DFT results

crystal; symmetry; case; functional; remark; result
InGaAsSb; No. 59; on the lattice of InAlAsSb; WC; doubtful; N(E) within ~0.2 eV of EF 0.417 states/eV per atom
Nb6C; No. 162; on the lattice of Zr6C; DFT (PBEsol); -; "N(E) within ~0.2 eV of EF 1.214 states/eV per atom; C11 -74.99 GPa; C12 118.1 GPa; C13 54.22 GPa; C33 106.0 GPa; C44 -0.98 GPa"
AgCu2SbSe4; No. 121; -; PBEsol+D3(BJ); -; N(E) within ~0.2 eV of EF 0.163 states/eV per atom
HfTiBr6; No. 162; -; r²SCAN+D3(BJ); doubtful: the cell's symmetry or starting geometry may have kept it from a lower structure; "N(E) within ~0.2 eV of EF 0.632 states/eV per atom; spin polarisation near the Fermi level 84.17 %"
Ba2IrPdIn4; Amm2; -; DFT (PBEsol); -; N(E) within ~0.2 eV of EF 0.436 states/eV per atom
PdNb2S6; C2/m; -2% uniaxial strain along [010]; r²SCAN+D3(BJ); -; "N(E) within ~0.2 eV of EF 0.162 states/eV per atom; E_strained − E_unstrained 4.166 meV atom⁻¹; uniaxial tensile stress (negative in compression) -3.453 GPa"
Cu7Ag2; P-31m; +1.5% shear strain between [0001] and [1-100]; WC; doubtful; N(E) within ~0.2 eV of EF 0.259 states/eV per atom
MnFe5Pd2; No. 47; -; BLYP; -; "N(E) within ~0.2 eV of EF 0.809 states/eV per atom; spin polarisation near the Fermi level -63.79 %; maximum spin magnetic moment on a single atom 3.583 μB"
CdSnBi2; No. 225; at 6 GPa; HSEsol; -; "N(E) within ~0.2 eV of EF 0.498 states/eV per atom; average Fermi velocity 10.00 10⁵ m/s"
Hf2WS2Se4; Cm; -; r²SCAN+D3(BJ); -; N(E) within ~0.2 eV of EF 0.473 states/eV per atom
Nb3GaN; No. 63; +1.6% biaxial strain in the (001) plane; r²SCAN+SOC; -; N(E) within ~0.2 eV of EF 0.468 states/eV per atom
Zn4GeSb3; No. 221; -; hybrid DFT (HSE06); doubtful; N(E) within ~0.2 eV of EF 0.353 states/eV per atom
Ti5RuFe4; No. 123; -; BEEF-vdW; -; N(E) within ~0.2 eV of EF 0.333 states/eV per atom
beta-MoNi4; -; -; SCAN+rVV10; -; N(E) within ~0.2 eV of EF 0.972 states/eV per atom
CaPt2Au4; No. 139; -; WC; -; N(E) within ~0.2 eV of EF 0.415 states/eV per atom
FeZnPb2O6; No. 146; +1.5% uniaxial strain along [0001]; vdW-DF-cx; -; "N(E) within ~0.2 eV of EF 0.276 states/eV per atom; spin polarisation near the Fermi level -15.31 %; maximum spin magnetic moment on a single atom 3.656 μB"
CaAu4P2; No. 166; -; PBEsol+D3(BJ); -; N(E) within ~0.2 eV of EF 0.191 states/eV per atom
VCr7; I4/mmm; at 6 GPa; HISS; -; N(E) within ~0.2 eV of EF 0.403 states/eV per atom
NbMo2Se4Te2; No. 156; -; HSE06+D3(BJ); -; "N(E) within ~0.2 eV of EF 0.104 states/eV per atom; spin polarisation near the Fermi level -17.17 %; maximum spin magnetic moment on a single atom 0.386 μB"
La2AsBi; P4/mmm; -; DFT (r2SCAN); -; "N(E) within ~0.2 eV of EF 0.055 states/eV per atom; isotropic shear modulus μ (Hill approximation) 36.11 GPa; Hill-averaged Young's modulus 90.04 GPa; C11 104.8 GPa; C12 53.29 GPa; C13 19.64 GPa"
Hf5Pt3; No. 123; -; BEEF-vdW; -; N(E) within ~0.2 eV of EF 0.669 states/eV per atom
IrAg7; No. 225; -; mBEEF; -; N(E) within ~0.2 eV of EF 0.382 states/eV per atom
Ni3Sn4; No. 12; -; N12; -; N(E) within ~0.2 eV of EF 0.395 states/eV per atom
ZnPbTi4N2; No. 187; -0.8% biaxial strain in the (0001) plane; DFT (PBEsol); -; "N(E) within ~0.2 eV of EF 0.589 states/eV per atom; E_strained − E_unstrained 0.999 meV atom⁻¹; mean in-plane normal stress in the tension-positive convention -1.619 GPa"
KHfTe2; No. 160; -; DFT (r2SCAN); -; "N(E) within ~0.2 eV of EF 0.516 states/eV per atom; average Fermi velocity 4.429 10⁵ m/s; isotropic shear modulus μ (Hill approximation) 21.80 GPa; Hill-averaged Young's modulus 54.94 GPa; C11 65.98 GPa; C12 21.88 GPa"
MgTi3Ru4; No. 166; +2% biaxial strain in the (0001) plane, other dimensions held; DFT (r2SCAN); -; "N(E) within ~0.2 eV of EF 0.658 states/eV per atom; E_strained − E_unstrained 15.55 meV atom⁻¹; mean in-plane normal stress in the tension-positive convention 8.214 GPa"
Co3PtCu; No. 160; at 2.5 GPa; vdW-DF-cx; -; "N(E) within ~0.2 eV of EF 0.951 states/eV per atom; spin polarisation near the Fermi level -65.72 %; maximum spin magnetic moment on a single atom 1.721 μB"
Ti3Ru; P4/mmm; -; hybrid DFT (HSE06); -; "N(E) within ~0.2 eV of EF 0.788 states/eV per atom; average Fermi velocity 3.905 10⁵ m/s"
SnMnCrO6; No. 149; -; DFT (r2SCAN); -; "N(E) within ~0.2 eV of EF 0.339 states/eV per atom; spin polarisation near the Fermi level 100 %; maximum spin magnetic moment on a single atom 2.800 μB"
Zr3Ti3Sn2Pb; No. 189; -; r²SCAN-L; -; N(E) within ~0.2 eV of EF 0.656 states/eV per atom
FeCo4Zn5; No. 123; -; DFT (r2SCAN); -; "N(E) within ~0.2 eV of EF 0.672 states/eV per atom; spin polarisation near the Fermi level -57.00 %; maximum spin magnetic moment on a single atom 2.673 μB"
WCu4; I4/m; -; DFT (PBEsol); -; "N(E) within ~0.2 eV of EF 0.718 states/eV per atom; isotropic shear modulus μ (Hill approximation) 38.29 GPa; Hill-averaged Young's modulus 108.0 GPa; C11 263.2 GPa; C12 170.6 GPa; C13 167.3 GPa"